Computed values

r2SCAN+rVV10 gives ScTi2Co3 (P4/mmm) a formation energy from the elements of -0.4 eV per atom. r²SCAN predicts that cubic Dy1 Ga3 (No. 221) has a formation energy from the elements of -0.6 eV per atom.